{"compound": "Mn4Sb3As", "space_group": "P-6m2", "method": "MACE-MPA-0 (machine-learned potential)", "remark": "doubtful: it relaxed to a cell whose proportions differ from the given one's by over 8%", "volume [Å³/atom]": 19}
{"compound": "Sn4GeS5Se5", "space_group": "P3m1", "system": "-3% biaxial strain in the (0001) plane", "method": "PBE+D3(BJ)", "energy relative to the unstrained cell [meV/atom]": 19.36, "mean in-plane stress, positive in tension [GPa]": -4.555}